crystal, system, method, remark, Ta 4f7/2 chemical shift referenced to the substrate's own Ta 4f7/2 line [eV], initial-state part of BE(Ta 4f7/2) − BE(substrate Ta 4f7/2) [eV], final-state contribution to the Ta 4f7/2 core-level shift relative to the substrate peak [eV]
distorted cubic TaN(100) without adsorbates, "surface Ta atom (bonded to 5 N, and to C of the adsorbate; 2.6 Å below the adsorbate-free surface's top heavy atom) beside reacted CF (split into C (on N and Ta) and F (on Ta)), coverage 0.65 × 10¹⁴ cm⁻²", r2SCAN ΔSCF on r2SCAN+rVV10 geometries, "its lab check passed, but had no case like this; the thin slab distorts; the surface is metastable, as it has a lower form; the slab is probably too thin, so it may be 0.4 eV off; other products may be lower", -0.60, -0.86, 0.26